Relaxed structures from a DFT study of La on Al's site next to Zn on Al's site in Al2O3 (R-3c)

They can include metastable forms, forms that only their symmetry keeps from distorting, and reference structures, such as a clean host or a free molecule. Many lattices were held, and may come from another functional. Learned potentials proposed many of the starting structures, and made any amorphous part.

A supercell with the defect (74 Al, 1 La, 114 O and 1 Zn atoms, net moment 1 μB), relaxed in HSE06:
190
Lattice="4.7596 10.9917 -4.3321 7.1393 -9.6178 -4.3321 -11.8989 -1.374 -4.3321" pbc="T T T"
Al 0.007 -0.039 -11.038
Al -0.022 -2.774 -10.581
Al 2.407 1.327 -10.592
Al -2.409 1.414 -10.54
O 1.64 -2.852 -9.766
O -0.73 -1.267 -9.766
O -3.288 0 -9.77
O -0.723 1.257 -9.776
O 1.641 2.838 -9.794
O -0.921 4.118 -9.755
O -3.101 -5.391 -9.749
O -0.924 -4.132 -9.73
O -3.11 -2.862 -9.742
O 4.043 -1.271 -9.73
O 1.459 -0.022 -9.739
O 6.217 0.018 -9.74
O 4.034 1.261 -9.732
O -3.14 2.867 -9.692
O -3.116 5.373 -9.743
Al -4.722 -5.451 -8.857
Al 0.002 -5.495 -8.898
Al -2.382 -1.375 -8.902
Al 2.386 -1.384 -8.896
Al 7.089 -1.385 -8.906
Al -4.777 2.745 -8.889
Al 0.006 2.747 -8.909
Al 4.745 2.743 -8.901
Al -2.33 6.83 -8.906
Al -2.363 -4.11 -8.413
Al 2.367 -4.117 -8.428
Al 9.473 -0.074 -8.428
Al -4.756 0.003 -8.421
Al 0.009 -0.004 -8.408
Al 4.745 0.007 -8.416
Al -2.392 4.102 -8.411
Al 2.381 4.127 -8.421
Al -4.649 8.238 -8.422
Zn -4.754 -8.22 -8.098
O 10.309 1.489 -7.706
O -6.413 8.142 -7.668
O -3.754 -9.795 -7.635
O -1.631 -8.35 -7.589
O 0.724 -6.747 -7.578
O -3.96 -6.609 -7.552
O -6.209 -5.502 -7.588
O -1.443 -5.484 -7.572
O 3.269 -5.492 -7.593
O -4.016 -4.186 -7.583
O 0.726 -4.224 -7.585
O 5.466 -4.21 -7.615
O -6.388 -2.639 -7.599
O -1.641 -2.624 -7.584
O 3.1 -2.634 -7.59
O 7.854 -2.637 -7.575
O -3.825 -1.362 -7.591
O 0.921 -1.375 -7.582
O 5.675 -1.368 -7.58
O -6.392 -0.116 -7.584
O -1.646 -0.109 -7.598
O 3.102 -0.113 -7.579
O 7.856 -0.112 -7.577
O -4.031 1.484 -7.586
O 0.73 1.485 -7.596
O 5.476 1.485 -7.574
O -6.213 2.74 -7.577
O -1.454 2.737 -7.591
O 3.293 2.744 -7.595
O 7.993 2.744 -7.576
O -4.04 4.014 -7.567
O 0.728 4.001 -7.601
O 5.46 4.011 -7.574
O -6.415 5.586 -7.575
O -1.648 5.589 -7.59
O 3.106 5.6 -7.576
O -3.82 6.852 -7.573
O 0.918 6.859 -7.592
O -1.626 8.114 -7.566
O -6.595 -8.351 -7.482
O 10.428 -1.409 -7.531
O -3.944 9.714 -7.536
Al 0.004 5.485 -6.754
Al -2.349 -6.859 -6.726
Al 2.349 -6.865 -6.735
Al -7.179 -6.833 -6.712
Al 9.502 -2.774 -6.723
Al -4.745 -2.73 -6.742
Al 0.004 -2.74 -6.729
Al 4.747 -2.74 -6.745
Al -7.122 1.362 -6.742
Al -2.379 1.369 -6.743
Al 2.375 1.375 -6.739
Al 7.117 1.365 -6.733
Al -4.76 5.492 -6.733
Al 4.743 5.495 -6.731
Al -2.331 9.611 -6.722
Al 2.39 -9.6 -6.26
Al -0.012 -5.475 -6.254
Al 4.676 -5.484 -6.32
Al -7.12 -1.394 -6.258
Al 7.142 -1.378 -6.256
Al -9.493 2.729 -6.263
Al -0.001 2.734 -6.259
Al 4.753 2.741 -6.256
Al -4.755 2.754 -6.256
Al -2.384 6.867 -6.258
Al 2.362 6.87 -6.254
Al 7.12 6.872 -6.257
Al -4.734 -5.487 -6.236
Al -2.365 -1.366 -6.25
Al 2.371 -1.363 -6.247
O 6.379 -5.44 -5.59
O -10.4 1.324 -5.506
O 1.664 2.654 -5.45
O 4.066 -9.699 -5.421
O 1.63 -8.128 -5.414
O 6.128 -7.556 -5.415
O -0.925 -6.871 -5.417
O 3.735 -6.808 -5.409
O -3.09 -5.605 -5.392
O 1.608 -5.587 -5.404
O -5.455 -4.021 -5.413
O -0.731 -4.001 -5.416
O 4.014 -4.005 -5.432
O -7.947 -2.836 -5.44
O 1.462 -2.754 -5.43
O 6.22 -2.752 -5.416
O -3.292 -2.739 -5.415
O -9.821 -1.493 -5.398
O -5.473 -1.49 -5.42
O -0.72 -1.48 -5.412
O 4.035 -1.487 -5.423
O -7.783 0.131 -5.413
O -3.124 0.118 -5.44
O 1.65 0.123 -5.416
O 6.418 0.112 -5.42
O -5.655 1.389 -5.409
O -0.931 1.369 -5.429
O 3.841 1.371 -5.425
O -7.852 2.637 -5.412
O -3.113 2.641 -5.434
O 6.406 2.631 -5.41
O -5.495 4.239 -5.415
O -0.727 4.234 -5.439
O 4.031 4.214 -5.413
O -3.313 5.496 -5.422
O 1.451 5.496 -5.429
O 6.208 5.494 -5.405
O -0.748 6.744 -5.417
O 4.015 6.694 -5.401
O 1.535 8.321 -5.437
O 6.41 8.369 -5.419
O 3.648 9.271 -5.4
Al -2.373 -4.118 -4.568
Al 2.371 -4.111 -4.574
Al -4.753 -0.001 -4.579
Al 4.766 0.001 -4.576
Al -9.4 0.066 -4.562
Al -2.38 4.123 -4.609
Al 2.379 4.125 -4.589
Al 4.61 -8.135 -4.498
Al 0 0.007 -4.495
Al 4.766 8.134 -4.545
Al 2.313 -6.832 -4.084
Al -4.754 -2.755 -4.098
Al 4.773 -2.752 -4.103
Al 0.007 -2.733 -4.089
Al -7.093 1.387 -4.095
Al -2.388 1.377 -4.112
Al 2.383 1.385 -4.106
Al -0.009 5.517 -4.118
Al 4.75 5.456 -4.089
O -1.667 -2.884 -3.268
O 3.127 -2.877 -3.263
O -4.05 -1.261 -3.257
O 0.794 -1.287 -3.29
O -1.533 -0.027 -3.305
O 3.338 0.001 -3.275
O 0.717 1.367 -3.333
O -1.676 2.903 -3.31
O 3.134 2.863 -3.271
O 0.942 4.171 -3.288
O 3.072 -5.37 -3.236
O 0.908 -4.115 -3.237
O -6.198 0.009 -3.243
O -4.033 1.277 -3.246
O 3.114 5.375 -3.242
Al -2.419 -1.413 -2.454
Al 2.436 -1.39 -2.451
Al 0.018 2.854 -2.485
La -0.031 0.121 -1.352
